Simulation summary

r2SCAN+rVV10 run on bare W(110), reaction N2H4 → NH2* + NH2* (dissociative adsorption), 1.13 nm² cell finished: Bader charge of the reacting W atom at the transition state = -0.11 e